DFT results

ScZr3Sn2 (P-4m2), Sb substituting for Sn, 1 in 8 by HSE06 -> substitutional energy -0.7 eV
VMo3 (Fm-3m), Ti substituting for V, 1 in 8 by GGA-PBEsol -> substitutional energy -0.1 eV
Ti₂WC₂ (No. 160), Nb(Ti) center (3-fold site), 1/14 substitution by HSE06 -> substitutional energy 0.4 eV
Ba₂Pd₃Ga₄Sn (No. 21), K(Ba) center, 1/6 substitution by GGA-PBEsol -> substitutional energy 1.6 eV
kagome-staircase nickel orthovanadate, Pd(Ni) center (site 1 of 2), 1/6 substitution by r²SCAN (remark: doubtful: the run may have ended in a false, metastable or unconverged electronic or spin state) -> substitutional energy 2.9 eV
YCuW₂O₈ (No. 13), Mn(Cu) center, 1/4 substitution by r2SCAN+rVV10 -> substitutional energy -1.6 eV
A15 Mo3Al (Pm-3n), Sn substituting for Mo, 1 in 24 by PET-OMAD-S (machine-learned potential) -> substitutional energy 1.9 eV
ScTiNi4Al2 (P4/mmm), Si substituting for Al (14-fold site), 1 in 8 by SevenNet-0 (machine-learned potential) -> substitutional energy -0.1 eV
LaAuO (No. 129), Zn(Au) center, 1/16 substitution by r²SCAN -> substitutional energy 0.7 eV
TaPd₂ (No. 71), Mg(Pd) center, 1/18 substitution by r²SCAN -> substitutional energy 0.9 eV
MgRu2Ge2 (I4/mmm), Li substituting for Mg, 1 in 5 by GGA-PBEsol -> substitutional energy 0.3 eV
CdZn6S7 (R3m), P substituting for S (site 4 of 7), 1 in 21 by r²SCAN -> substitutional energy 2.7 eV
TiPtTe₄ (No. 164), Sb(Pt) center, 1/4 substitution by rev-vdW-DF2 (remark: doubtful: it includes the strain energy of another functional's geometry) -> substitutional energy 1.4 eV
A15 Nb₃In, Na(In) center, 1/8 substitution by LDA (remark: doubtful: it includes the strain energy of another functional's geometry) -> substitutional energy 3.5 eV
wurtzite aluminum nitride, Li(Al) center, 1/36 substitution by PET-OMat-S+D3(BJ) (machine-learned potential) -> substitutional energy 5.0 eV
Sc4C3 (I-43d), La substituting for Sc, 1 in 16 by GGA-PBEsol -> substitutional energy 2.2 eV
magnesium acetylide (No. 136), Cd(Mg) center, 1/16 substitution by MS-PBEl -> substitutional energy 2.2 eV
black zinc diphosphide, Hg(Zn) center (site 2 of 2), 1/16 substitution by OFR2 (remark: doubtful: it includes the strain energy of another functional's geometry) -> substitutional energy 0.9 eV
fluorite-type cobalt disilicide, Sb(Co) center, 1/8 substitution by r²SCAN (remark: doubtful) -> substitutional energy 4.3 eV
ordered Ga₀.₂₅Al₀.₇₅BN₂ (No. 8), P(N) center (site 3 of 8), 1/16 substitution by GGA-PBEsol (remark: doubtful: the cell isn't fully relaxed) -> substitutional energy 7.1 eV
aluminum sulfide (No. 148), Ge(Al) center (site 2 of 3), 1/16 substitution by GGA-PBEsol -> substitutional energy 2.8 eV
Pd₃InSn₂ (No. 12), Ga(In) center, 1/6 substitution by HSE06 -> substitutional energy 0.0 eV
AuCuSn₂ (No. 2), Sb(Sn) center (site 3 of 3), 1/12 substitution by r²SCAN -> substitutional energy 0.2 eV
ordered Hg₀.₂Zn₀.₈Se₀.₂Te₀.₈ (No. 160), Al(Hg) center, 1/4 substitution by r²SCAN -> substitutional energy -0.1 eV
L12 VCo₃, Zr(V) center, 1/8 substitution by GGA-PBEsol -> substitutional energy 0.4 eV
LaZr₂NiN₄ (No. 63), Co(Ni) center, 1/4 substitution by GGA-PBEsol -> substitutional energy 0.0 eV
ZrSn3Se8 (P-1), Cl substituting for Se (site 1 of 4), 1 in 16 by LDA (remark: doubtful: it includes the strain energy of another functional's geometry) -> substitutional energy -1.8 eV
sodium tin bromide, Cl(Br) center (next to 3 Na and 3 Sn) in a sheet, 1/12 substitution by r2SCAN+D3(BJ)+SOC -> substitutional energy -0.2 eV
Ga7BAs4Sb4 (Amm2), In substituting for Ga (site 3 of 5), 1 in 14 by r²SCAN -> substitutional energy 0.3 eV
SrPt₃Si₂ (No. 191), Sn(Si) center, 1/12 substitution by SOGGA (remark: doubtful: it includes the strain energy of another functional's geometry) -> substitutional energy 0.9 eV
tetragonal Nb₄N₃, Al(Nb) center (5-fold site), 1/20 substitution by HSE06 -> substitutional energy 0.9 eV
VAl₄O₇ (No. 63), Ta(V) center, 1/4 substitution by HSE06 (remark: doubtful) -> substitutional energy 3.9 eV